β-silicon nitride, Si_{N}-H_{i} pair, charge +1, spin 1/2, on the N site with 3 Si at a mean 1.74 Å, about Cs symmetry, nucleus: Si with 4 N at 1.70 to 1.83 Å, 4.62 Å from the atom with the most spin by HSE (remark: this charge is never the stable one; the isotropic part lacks core polarization) -> ²⁹Si Fermi contact term -20.7 MHz, axial component b of the ²⁹Si hyperfine tensor (A∥ = a + 2b) -1.67 MHz
4H-silicon carbide (space group P63mc, hexagonal), V_{C}-V_{Si} pair, 4H polytype, charge 0, spin 1, on the hexagonal site of Si and the quasi-cubic site of C, about Cs symmetry, nucleus: Si with 4 C at 1.83 to 1.91 Å, 1.83 Å from the atom with the most spin, mean of 2 alike, the 2nd highest in isotropic coupling's size of 3 such by DD-PBE0 on HSE06 geometries (remark: the ground state is unsure; the isotropic part lacks core polarization) -> ²⁹Si Fermi contact term 11.3 MHz, axial component b of the ²⁹Si hyperfine tensor (A∥ = a + 2b) 0.12 MHz